Compound, Symmetry, Theory, Nickel electric field gradient (V_zz) [×10²¹ V/m²], EFG asymmetry (Ni), Absolute value of the nuclear quadrupole coupling constant of nickel [MHz], Highest zero-field quadrupole resonance frequency of the Ni nuclei [MHz], Gallium electric field gradient (V_zz) [×10²¹ V/m²], EFG asymmetry (Ga)
ScNiPtGa, P-6m2, r2SCAN, -4.94, 0.00, 19.3, 9.67, 9.75, 0.00